First-principles data

Task: estimate the r2SCAN+rVV10 result for a zb-AlN supercell with Mg substituted at 6.25% of the cation positions and 2.08% of the N positions emptied to compensate (zero external stress, random alloy modelled by one Al45Mg3N47 SQS).
Answer: effective coordination of Al atoms 3.9, average bond length of Al 1.889 Å, effective coordination of Mg atoms 3.3, average bond length of Mg 1.991 Å, effective coordination of N atoms 4.0 and average bond length of N 1.893 Å

Q: What does r2SCAN+rVV10 give for layered hexagonal (held flat) AlN with Mg on 12.5% of the cation sites and Zr on 12.5% of the cation sites, with the dopants filling whole columns along c (variable-cell relaxation to zero stress, Al36Mg6Zr6N48 supercell)?
A: The effective coordination of Al atoms is 4.3, the average bond length of Al is 1.950 Å, the effective coordination of Zr atoms is 4.8, the average bond length of Zr is 2.093 Å, the effective coordination of Mg atoms is 4.9 and the average bond length of Mg is 2.089 Å.

Q: What does r2SCAN+rVV10 give for rock salt AlN with Zn on 25% of the cation sites and Mo on 8.33% of the cation sites (stress-free, one quasi-random Al32Zn12Mo4N48 cell)?
A: The effective coordination of Al atoms is 5.7, the average bond length of Al is 2.034 Å, the effective coordination of Zn atoms is 5.8, the average bond length of Zn is 2.145 Å, the effective coordination of Mo atoms is 4.9 and the average bond length of Mo is 1.974 Å.

Q: What does r2SCAN+rVV10 give for layered hexagonal (held flat) AlN with Mg on 8.33% of the cation sites and Ge on 8.33% of the cation sites (stress-free, one quasi-random Al40Mg4Ge4N48 cell)?
A: The effective coordination of Al atoms is 4.6, the average bond length of Al is 1.947 Å, the effective coordination of Mg atoms is 4.8, the average bond length of Mg is 2.062 Å, the effective coordination of Ge atoms is 4.7 and the average bond length of Ge is 1.929 Å.

Task: estimate the r2SCAN+rVV10 result for Zn-Si co-doped h-BN-like AlN (16.7% Zn, 16.7% Si of cation sites), constrained to be planar (-2% biaxial strain relative to the wurtzite phase's (0001) plane, one Al32Zn8Si8N48 SQS cell).
Answer: effective coordination of Al atoms 3.3, average bond length of Al 1.791 Å, effective coordination of Zn atoms 3.1, average bond length of Zn 1.884 Å, effective coordination of Si atoms 3.3 and average bond length of Si 1.684 Å

Q: What does r2SCAN+rVV10 give for ZB AlN containing 8.33% magnesium and 8.33% tin (cation basis) (zero external stress, random alloy modelled by one Al40Mg4Sn4N48 SQS)?
A: The effective coordination of Al atoms is 4.0, the average bond length of Al is 1.896 Å, the effective coordination of Sn atoms is 4.0, the average bond length of Sn is 2.046 Å, the effective coordination of Mg atoms is 4.0 and the average bond length of Mg is 2.044 Å.

Task: estimate the r2SCAN+rVV10 result for Mg-Ti co-doped h-BN-like AlN (8.33% Mg, 8.33% Ti of cation sites), constrained to be planar (-1% biaxial strain relative to the wurtzite phase's (0001) plane, one Al40Mg4Ti4N48 SQS cell).
Answer: effective coordination of Al atoms 3.4, average bond length of Al 1.811 Å, effective coordination of Mg atoms 3.8, average bond length of Mg 1.940 Å, effective coordination of Ti atoms 3.9 and average bond length of Ti 1.879 Å

Q: What does r2SCAN+rVV10 give for cubic rocksalt (B1) Al0.75Sc0.25N with magnesium and silicon substituting 2.08% and 2.08% of the cations, respectively (zero external stress, random alloy modelled by one Al34Sc12SiMgN48 SQS)?
A: The effective coordination of Al atoms is 5.9, the average bond length of Al is 2.055 Å, the effective coordination of Sc atoms is 5.9, the average bond length of Sc is 2.152 Å, the effective coordination of Mg atoms is 5.8 and the average bond length of Mg is 2.134 Å.

Task: estimate the r2SCAN+rVV10 result for Zn-Zr co-doped h-BN-like AlN (16.7% Zn, 16.7% Zr of cation sites), constrained to be planar (+3% biaxial strain relative to the wurtzite phase's (0001) plane, one Al32Zn8Zr8N48 SQS cell).
Answer: effective coordination of Al atoms 3.9, average bond length of Al 1.910 Å, effective coordination of Zn atoms 3.9, average bond length of Zn 2.027 Å, effective coordination of Zr atoms 4.5 and average bond length of Zr 2.079 Å

Q: What does r2SCAN+rVV10 give for zinc blende Al0.75Sc0.25N with Hf on 4.17% of the cation sites and C on 4.17% of the anion sites (stress-free, one quasi-random Al34Sc12Hf2C2N46 cell)?
A: The effective coordination of Al atoms is 4.0, the average bond length of Al is 1.916 Å, the effective coordination of Sc atoms is 4.0, the average bond length of Sc is 2.071 Å, the effective coordination of Hf atoms is 4.0 and the average bond length of Hf is 2.053 Å.

Q: What does r2SCAN+rVV10 give for monoclinic (P21/c) Hf0.5Zr0.5O2 with Al on 3.12% of the cation sites, Gd on 3.12% of the cation sites and compensating vacancies on 1.56% of the O sites (stress-free, one quasi-random Hf15Zr15AlGdO63 cell)?
A: The effective coordination of Al atoms is 4.9, the average bond length of Al is 1.907 Å, the effective coordination of Hf atoms is 6.7, the average bond length of Hf is 2.125 Å, the effective coordination of Zr atoms is 6.6 and the average bond length of Zr is 2.137 Å.

Q: What does r2SCAN+rVV10 give for Ca/Ti co-substituted wurtzite Al0.67Sc0.33N with cation-site fractions of 8.33% Ca and 8.33% Ti (zero external stress, random alloy modelled by one Al24Sc16Ti4Ca4N48 SQS)?
A: The effective coordination of Al atoms is 3.9, the average bond length of Al is 1.910 Å, the effective coordination of Sc atoms is 4.0, the average bond length of Sc is 2.089 Å, the effective coordination of Ti atoms is 3.9 and the average bond length of Ti is 1.941 Å.

Task: estimate the r2SCAN+rVV10 result for rock salt Al0.75Sc0.25N with Ca on 2.08% of the cation sites and Si on 2.08% of the cation sites (stress-free, one quasi-random Al34Sc12SiCaN48 cell).
Answer: effective coordination of Al atoms 5.8, average bond length of Al 2.059 Å, effective coordination of Sc atoms 5.9, average bond length of Sc 2.156 Å, effective coordination of Ca atoms 5.9 and average bond length of Ca 2.223 Å

Task: estimate the r2SCAN+rVV10 result for cubic rocksalt (B1) AlN with magnesium and tin substituting 16.7% and 16.7% of the cations, respectively (zero external stress, random alloy modelled by one Al32Mg8Sn8N48 SQS).
Answer: effective coordination of Al atoms 5.8, average bond length of Al 2.055 Å, effective coordination of Sn atoms 5.9, average bond length of Sn 2.137 Å, effective coordination of Mg atoms 5.8 and average bond length of Mg 2.149 Å

Q: What does r2SCAN+rVV10 give for ZB Al0.67Sc0.33N containing 4.17% calcium and 4.17% hafnium (cation basis) (zero external stress, random alloy modelled by one Al28Sc16Hf2Ca2N48 SQS)?
A: The effective coordination of Al atoms is 4.0, the average bond length of Al is 1.918 Å, the effective coordination of Sc atoms is 4.0, the average bond length of Sc is 2.076 Å, the effective coordination of Ca atoms is 4.0 and the average bond length of Ca is 2.259 Å.

Q: What does r2SCAN+rVV10 give for Be-Ge co-doped h-BN-like AlN (16.7% Be, 16.7% Ge of cation sites), constrained to be planar (zero external stress, random alloy modelled by one Al32Be8Ge8N48 SQS)?
A: The effective coordination of Al atoms is 4.3, the average bond length of Al is 1.919 Å, the effective coordination of Be atoms is 3.1, the average bond length of Be is 1.781 Å, the effective coordination of Ge atoms is 4.2 and the average bond length of Ge is 1.891 Å.